DFT results

With DFT-r2SCAN, we obtain for Pd2SnSe3 in P-3m1, No. 164 a mass density of 7.41 g/cm3, a formation energy with respect to competing phases of 52 meV/atom, a cohesive energy E_c of 3.55 eV atom⁻¹ and an electronic DOS g(E_F) of 0.74 per eV per atom.

Calculations on BaGd2O4 in Pnma with Boltzmann equation in r2SCAN (remark: without scattering by spins) yield a κ_ph anisotropy ratio (max/min, 300 K, r2SCAN-BTE) of 2.39, a minimum over directions of the r2SCAN lattice thermal conductivity (LTC) at 300 K of 2.99 W/m·K and a r2SCAN BTE lattice thermal conductivity at 300 K, averaged over x, y and z of 4.50 W/m·K.

Calculations on Ta3SiN2 (10-12) in P6_3/mmc, No. 194 with DFT-r2SCAN yield a workfunction of 4.0 eV.

Calculations on Ag2CdGeTe4 in I-4 with DFT-r2SCAN yield a mass density of 5.85 g/cm3, a formation energy with respect to competing phases of -5 meV/atom and a cohesive energy E_c of 2.69 eV atom⁻¹.